{"compound": "PbTe(100) [Fm3̄m] on an In₂O₃(100) [Ia3̄] substrate", "method": "r2SCAN+rVV10", "shortest distance across [Å]": 2.15}
{"compound": "PrPt₂(100) [Fd3̄m] on an AlSb(100) [F4̄3m] substrate, lattice match 2", "method": "r2SCAN+rVV10", "shortest distance across [Å]": 2.34, "interface dipole [eV]": -1.50}
{"compound": "solid solution of potassium in aluminum at a temperature of 900 K", "method": "r2SCAN meta-GGA", "free energy of segregation to grain boundaries [eV]": -1.71, "segregation energy at the deepest site [eV]": -2.53, "volume added per dissolved atom [Å³]": 22.2}
{"compound": "KC₉", "space_group": "P6̄2m", "method": "r2SCAN meta-GGA", "energy given off on taking up solid Mg [eV per Mg atom]": 0.00, "mass that the first step takes up as Mg [%]": 0.0}